DFT results

1. amorphous Ga-Zn oxide (Ga:Zn = 1:1), Ga atom (bonded to 4 O at 1.86 to 1.87 Å), defect-free, quenched sample 2: DFT (r2SCAN) (remark: such values missed their lab check; a learned potential made the glass) quadrupole coupling C_Q of ⁷¹Ga -7.9 MHz, field-gradient asymmetry η 0.76
2. W(110) (bare) against a-Si3N4 terminated by NH2 at 4.3 per nm² and NH at 4.3 per nm², initial uptake of bis(cyclopentadienyl)dimethylhafnium with no inhibitor, precursor at 10 Pa: transition-state theory on rev-vdW-DF2//r2SCAN+rVV10 (no better than guessing on published processes) (remark: this method missed its lab check on sticking probabilities; first steps on ideal surfaces, not a film's selectivity; one patch of a glass that a learned potential made; the slab has a lower form; this approach missed its lab check on selectivity; uptake on W(110) may be too high) log10 of the uptake rate on W(110) over that on Si3N4 (150 °C) 9.5, log10 of the uptake rate on W(110) over that on Si3N4 (250 °C) 9.0, log10 of the uptake rate on W(110) over that on Si3N4 (350 °C) 8.7
3. gaseous As(SH)2, name: bis(sulfanyl)arsenic: ωB97M-V without VV10//ωB97X-D3(BJ) (remark: not checked against measurements) mean static electronic polarizability 11.6 Å³
4. gas-phase dissociation SnCl2(NEtMe) → SnCl2 + NEtMe: B2GP-PLYP-D3(BJ)//ωB97X-D3(BJ) (remark: not checked against measurements) bond dissociation energy at 0 K 1.06 eV
5. gas-phase electron-impact dissociative ionization e + SbBr3 → SbBr2⁺ + Br + 2e: PBE0-D3(BJ)//ωB97X-D3(BJ) (remark: not checked against measurements) thermochemical threshold energy at 0 K 10.87 eV
6. [Ti(OH)2(H2O)4]⁺ cation in water, octahedral, doublet: ωB97M-V/SMD//B3LYP-D4 with no outer waters HOMO energy -8.258 eV, LUMO energy (may be a diffuse state) 0.453 eV, continuum solvation energy -357.1 kJ/mol, dipole moment (about the center of mass) 3.32 D
7. amorphous SiO2 with 4.1 OH per nm², MoCl5 adsorbed on a full inhibitor layer of pinacolborane (bound by HBpin + H* → BC6H12O2* + H2; 2.8 per nm²), less one molecule per cell,, 1.45 nm² cell: r2SCAN+rVV10 (remark: one patch of a glass that a learned potential made; the slab has a lower form) shortest distance from the molecule's Cl to the surface's O 2.99 Å, height of the precursor's Mo above the undisturbed layer's top heavy atom -1.8 Å, net Bader charge of the adsorbed molecule -0.01 e
8. porous organosilicate glass (SiCOH) with two methyl groups to three Si (modelled as Si27C18O45H54), one HCl molecule, at one cell's bottleneck, centred 3.06 Å from the nearest atom of the undisturbed glass, closest contact H to H 2.10 Å: transition-state theory on r2SCAN+rVV10 (remark: not checked against measurements; the glass is a bond-switching model; may hold only below about 10^5 Pa; a lower path may be missing; the top is approximate, as no saddle converged; uncertain by an order of magnitude or more; a real film may be far more permeable) log10 of the permeability in mol/(m s Pa) (that cell's, dilute gas, 25 °C) -10.3